Calculated properties

Q: What does r2SCAN+rVV10 give for CaAu2SiTe4 in I222?
A: The energy above hull is 96 meV/atom, the cohesive energy is 3.53 eV/atom, the density is 6.60 g/cm³ and the formation energy with spin-orbit coupling is -0.426 eV/atom.

Task: estimate the DFT-r2SCAN result for hexagonal bismuth phosphate in P3121.
Answer: powder d 0.65 pm/V, largest d with pump and harmonic polarised alike 0.95 pm/V and Miller ratio 0.047 pm/V

Q: What does DFT-r2SCAN give for CuIrSiS4 in Imma (at 600 K)?
A: The median free path (heat carriers) is 91 nm, the median speed (heat carriers) is 3.2 km/s and the median lifetime (heat carriers) is 24 ps.

Q: What does HSE06 + SOC give for holes in Ba2YInS5 in Cmc21?
A: The highest power factor over relaxation time (300 K) is 5.4 ×10¹⁰ W/(m K² s), the highest power factor over relaxation time (600 K) is 15 ×10¹⁰ W/(m K² s) and the highest power factor over relaxation time (900 K) is 22 ×10¹⁰ W/(m K² s).

Q: What does r2SCAN + SOC give for CB electrons in Ca2PtSnO6 in P21/c?
A: The Seebeck coefficient at 300 K (doping 1e+18 per cm³) is -625 μV/K, the Seebeck coefficient at 300 K (doping 1e+19 per cm³) is -428 μV/K, the Seebeck coefficient at 300 K (doping 1e+20 per cm³) is -241 μV/K and the Seebeck coefficient at 300 K (doping 1e+21 per cm³) is -86 μV/K.

Task: estimate the DFT-r2SCAN result for BaSi(BO3)2 in R-3 (at 600 K).
Answer: lattice thermal conductivity (a) 5.3 W/(m K), lattice thermal conductivity (b) 5.3 W/(m K) and lattice thermal conductivity (c) 1.6 W/(m K)

Task: estimate the DFT-r2SCAN result for InIrSe3 in C2/m (evaluated at temperature T = 300 K).
Answer: cubic forces at classical thermal displacements percent of harmonic 15, four phonon percent of heat carrying phonons scattering 6 and tunnelling percent of conductivity 1

Q: What does DFT-r2SCAN give for wurtzite-derived magnesium germanium nitride?
A: The band gap's slope at 300 K (by thermal expansion) is -0.13 meV/K, the band gap's zero point shift (by thermal expansion) is -70 meV and the band gap's shift at 300 K (by thermal expansion) is -88 meV.

Q: What does DFT-r2SCAN give for YbAg in Pm-3m?
A: The highest mode slope is 3.8 cm-1/GPa, the highest mode Gruneisen parameter is 1.90, the least Gruneisen parameter of modes from 50 cm-1 is 1.9 and the bulk modulus is 53 GPa.

Task: estimate the r2SCAN and r2SCAN+rVV10 result for InSb3Se6 in P21/m.
Answer: static dielectric constant 35.1

Q: What does r2SCAN+rVV10 give for TlSmSe2 in R-3m (remark: 4f levels left out)?
A: The energy above hull is 0.0 meV/atom, the density is 7.20 g/cm³ and the formation energy with spin-orbit coupling is -1.564 eV/atom.
Experiment gives TlSmSe2 (monoclinic) a density of 6.94 g/cm³ (X-ray).

Task: estimate the DFT-r2SCAN result for CaZn2Al2 in I4/mmm.
Answer: percent change of axes for 1 percent of volume (a) 0.36 and percent change of axes for 1 percent of volume (c) 0.27